Within WC, CaPbF4 [R-3m] (+2% biaxial strain in the (0001) plane) is found to have a theoretical minimum direct band gap of 4.901 eV.
Within GGA-PBEsol, GeSi3O8 [C2/m] (+2% biaxial strain in the (100) plane, other dimensions held) is found to have a theoretical minimum direct band gap of 3.267 eV.